First-principles data

interstitial molecular N<sub>2</sub> in amorphous InGaZnO<sub>4</sub> quenched at 3 K/ps was studied in HSE06 (relaxed in HSE06) (remark: a learned potential made the glass; not checked against measurements; a lower hop is often missed; one hop doesn't show how mobile it is), where its SD of the minimum one-step N<sub>2</sub> hopping barrier across sites bordering voids (charge state 0) equals 0.68 eV.